{"formula": "LaMg2Sn2", "sg": "P4/mmm", "xc": "r2SCAN", "interband contribution to ε_2 at 0.5 eV": 38, "interband contribution to ε_2 at 0.75 eV": 33, "interband contribution to ε_2 at 1 eV": 27, "interband contribution to ε_2 at 1.25 eV": 25, "interband contribution to ε_2 at 1.5 eV": 21, "interband contribution to ε_2 at 2 eV": 20}
{"formula": "YPd2CuAl4", "sg": "R-3m", "xc": "r2SCAN", "enthalpy of formation [eV/atom]": -0.65}
{"formula": "Hf3PtC", "sg": "Cmcm", "xc": "r2SCAN", "Hf 5d electron count per atom (filled states)": 2.9, "occupied Hf 5d band centre relative to E_F [eV]": -2.53, "Pt 5d electron count per atom (filled states)": 8.8, "occupied Pt 5d band centre relative to E_F [eV]": -4.07, "C 2p electron count per atom (filled states)": 3.4, "occupied C 2p band centre relative to E_F [eV]": -3.26}
{"formula": "Li3PdGa3O8", "sg": "R-3m", "xc": "r2SCAN", "EFG V_zz (Li) [×10²¹ V/m²]": 0.063, "η of the EFG at Li": 0.45, "absolute value of the nuclear quadrupole coupling constant of lithium [MHz]": 0.061, "Li NQR frequency ν_NQR (highest line) [MHz]": 0.031, "EFG V_zz (Ga) [×10²¹ V/m²]": 2.42, "η of the EFG at Ga": 0.23}
{"formula": "FeVTe2", "sg": "P21/c", "xc": "r2SCAN+rVV10", "NN Fe–Fe separation [Å]": 2.34, "nearest-neighbour Fe–Te distance [Å]": 2.60, "nearest-neighbour Fe–V distance [Å]": 2.68}
{"formula": "Ca2Pd4GeSi", "sg": "P-3m1", "xc": "r2SCAN", "bulk resistivity times mean free path along the axis where the product is largest [×10⁻¹⁶ Ω m²]": 24.4}
{"formula": "NaNpCl5", "sg": "C2/c", "xc": "r2SCAN+rVV10", "convex hull distance ΔE_hull [meV atom⁻¹]": 53, "atomization energy per atom [eV/atom]": 3.94, "ρ [g/cm³]": 3.48, "formation energy per atom including spin-orbit coupling [eV/atom]": -2.132}
{"formula": "Sc4Sb2AsTe", "sg": "P2/m", "xc": "r2SCAN", "bulk resistivity times mean free path along the axis where the product is largest [×10⁻¹⁶ Ω m²]": 26.6}
{"formula": "MnAg3Zn4", "sg": "P4/mmm", "xc": "r2SCAN", "enthalpy of formation [eV/atom]": -0.04}
{"formula": "YPd4Sn12", "sg": "Im-3", "xc": "r2SCAN", "EFG V_zz (Y) [×10²¹ V/m²]": 0.00, "EFG V_zz (Pd) [×10²¹ V/m²]": 2.55, "η of the EFG at Pd": 0.00, "absolute value of the nuclear quadrupole coupling constant of palladium [MHz]": 40.7, "Pd NQR frequency ν_NQR (highest line) [MHz]": 12.2, "EFG V_zz (Sn) [×10²¹ V/m²]": -8.29}
{"formula": "Ca8As5I", "sg": "I-4", "xc": "r2SCAN+rVV10", "bulk elastic modulus [GPa]": 46}
{"formula": "Eu2Si2O7", "sg": "P21/c", "xc": "HSE06", "calculated direct band gap [eV]": 2.77}
{"formula": "Na6Br5Cl", "sg": "C2/m", "xc": "r2SCAN + SOC", "valence-band spin splitting [meV]": 0.00, "valence-band spin-splitting constant [eV Å]": 0.00, "spin splitting of the conduction band [meV]": 0.00, "k-linear conduction-band spin-splitting coefficient [eV Å]": 0.00}
{"formula": "Ba5SiSb2", "sg": "Pnma", "xc": "r2SCAN+rVV10", "CBM effective mass [m0]": 0.84}
{"formula": "BaNi6Ga4", "sg": "P-6m2", "xc": "r2SCAN", "400–700 nm absorption cross section per volume of a sphere in water in the small-particle limit [μm²/μm³]": 19, "700–1350 nm absorption cross section per volume of a sphere in water in the small-particle limit [μm²/μm³]": 5.0}
{"formula": "VO2Te", "sg": "C2/m", "xc": "r2SCAN+U+rVV10", "V 3d electron count per atom (filled states)": 2.9, "occupied V 3d band centre relative to E_F [eV]": -4.07, "O 2p electron count per atom (filled states)": 4.9, "occupied O 2p band centre relative to E_F [eV]": -4.48, "Te 5s electron count per atom (filled states)": 1.9, "occupied Te 5s band centre relative to E_F [eV]": -11.12}